crystal & symmetry & case & theory & remark & result \\
\hline
V_O filled by one H in low-density amorphous InGaZnO$_4$ (mass density 5.24 g/cm³) & - & sample size 24 (sites that can act as electron traps), Fermi level at E$_C$ & HISS & a learned potential made the glass; not checked against measurements & share of sites most stable in charge state +1 83 %; share of sites most stable in charge state -1 17 % \\
gas-phase reaction Zr(O)H$_2$⁻ → ZrH$_2$ + O⁻ & - & - & ωB97M-V//ωB97X-D3(BJ) & not checked against measurements & energy of dissociation at 0 K 7.69 eV \\
unsupported (101) nanosheet comprising 8 cationic layers of t-ZrO$_2$ (P42/nmc) & - & Miller indices referred to a 3.6 × 3.6 × 5.2 Å cell, clean surface & r²SCAN+rVV10 & the same calculation in HSE06 missed its lab check; the k-mesh can miss a band edge & ionization energy from the bulk VBM averaged over both surfaces 7.56 eV \\
bare (100) face of TiN & - & C atom (bonded to 3 H and C; one of 4 alike) of intact adsorbed SiH3(NiPr2), surface concentration Γ = 0.86 nm⁻² & RPBE ΔSCF on r²SCAN+rVV10 geometries & its lab check passed, but had no case like this; the hole is probably overscreened in this small cell; a charge-transfer final state, so the main line may lie higher & binding energy of the C 1s photoemission line (zero at the Fermi level, calibrated using one measured line) 286.09 eV \\
aqueous oxidation of the Si-Si bond of SiH(SiH3)2-SiH3 (a cluster model of silicon) by H2O2 with F⁻ & - & 3 extra waters included explicitly, relative to the preassociated etchant at 1 M, multistep oxidation path & LC-ωPBE-D3(BJ)/SMD//B3LYP-D4 & this method missed its lab check; in ωB97M-V/SMD it lies below a neighboring minimum, so is no barrier from that side & ΔG(separated reactants → TS1) for Si-O formation with 2 H transfers at 25 °C 72.0 kJ/mol \\
the gas-phase dissociative electron attachment e⁻ + Ru(C2H4)(CO)4 → Ru(C2H4)(CO)3⁻ + CO & - & - & r²SCAN-D4//ωB97X-D3(BJ) & not checked against measurements & thermodynamic energy threshold E$_{thr}$ at 0 K -0.25 eV \\
monoclinic Mo$_3$Al$_8$ & C2/m & stoichiometric, monoclinic cell with β = 101° & RPBE + transition-state theory with r²SCAN vibrations & the same calculation in r2SCAN missed its lab check on diffusion in compounds; a lower path may exist & E$_a$(D$_f$.u., ∥ a, 300 °C) for net transport of whole formula units, non-tracer 4.66 eV; log10[D$_f$.u. (cm² s⁻¹)] for net mass transport, not tracer diffusion, at 100 °C, ∥ a -61.4; log10[D$_f$.u. (cm² s⁻¹)] for net mass transport, not tracer diffusion, at 300 °C, ∥ a -39.5; log10[D$_f$.u. (cm² s⁻¹)] for net mass transport, not tracer diffusion, at 400 °C, ∥ a -33.4 \\
amorphous MoO$_3$ surface bearing 4.1 OH groups per square nanometer, a model of the native oxide on Mo metal & - & reaction Ru(tmm)(CO)3 → Ru(tmm)(CO)2* + CO (Ru(tmm)(CO)3 = tricarbonyl(trimethylenemethane)ruthenium) at a full inhibitor layer of 3-hexyne (bound by hexyne + H* → C6H11*; 2.7 per nm²), less one molecule per cell,, 1.46 nm² supercell & optB88-vdW//r²SCAN+rVV10 & not checked against measurements; one patch of a glass that a learned potential made & reaction energy to the adsorbed products, relative to the separated reactants 0.69 eV; overall energy change of reaction from isolated reactants to isolated products 0.66 eV \\